{"formula": "amorphous InGaZnO4 cooled from the melt at 270 K/ps", "case": "Zn atom (bonded to 4 O; 2.62 Å from the defect) at interstitial H (charge +1; as a hydroxyl; nearest metals Ga at 2.4 Å, Zn at 2.5 Å, Zn at 2.6 Å, In at 2.9 Å and Zn at 2.9 Å)", "xc": "DFT (r2SCAN)", "remark": "such values missed their lab check; a learned potential made the glass; includes a lasting rearrangement of the glass", "C_Q (e²qQ/h) of ⁶⁷Zn [MHz]": 38.5, "EFG tensor asymmetry": 0.32}